Simulation summary

We ran B3LYP-D4/C-PCM with no outer waters on aqueous [Ag(C3H2O4)(H2O)2]⁻ (roughly seesaw, singlet, ligand bound by 2 carboxyl O; ligand, in any protonation state: malonate) and found that its shortest Ag–O(carboxyl) bond length is 2.213 Å, its maximum bond length d(Ag–O) to the ligand's carboxyl oxygen is 2.615 Å, its minimum Ag–O(H2O) bond distance is 2.267 Å and its maximum Ag–O distance to coordinated water is 2.777 Å.